Computed values

CdHgSTe (R3m), arsenic replacing sulfur (As_S), on 1 of 7 sublattice sites; PET-OMAD-S (machine-learned potential); energy of substitution 1.0 eV
Ir5MnMg2B2 (P4/mbm), ruthenium replacing iridium (Ru_Ir) (4-fold site), on 1 of 20 sublattice sites; DFT (PBEsol) (remark: not the ground state); energy of substitution 0.3 eV
AlZn3 (P4/mmm), nickel replacing zinc (Ni_Zn) (next to 4 Al and 8 Zn), on 1 of 24 sublattice sites; DFT (PBEsol) (remark: doubtful); energy of substitution -0.9 eV
ordered AlAs0.75Sb0.25 (Amm2), tin replacing antimony (Sn_Sb), on 1 of 4 sublattice sites; DFT-LDA (remark: doubtful: it includes the strain energy of another functional's geometry); energy of substitution 1.1 eV